Simulation summary

fluorinated (001)-oriented m-HfO<sub>2</sub> slab with 7.6 bridge-bonded F atoms per nm², surface Hf atom (bonded to 4 O and 2 F, and to O of the adsorbate; 0.9 Å below the adsorbate-free surface's top heavy atom) beside intact adsorbed hexafluoroacetylacetone (enol), adsorbed at an areal density of 0.95/nm²
functional: r2SCAN ΔSCF on r2SCAN+rVV10 geometries
remark: its lab check passed, but had no case like this; one of several forms of this termination; the surface is metastable, as it has a lower form; at best metastable, as a reacted form is lower; less sure for a transition metal in a compound
ΔE<sub>B</sub>(Hf 4f7/2) relative to the substrate line: -0.08 eV
Hf 4f7/2 CLS in the initial-state approximation, relative to the substrate peak: -0.32 eV
ΔBE_final(Hf 4f7/2) vs. substrate peak: 0.24 eV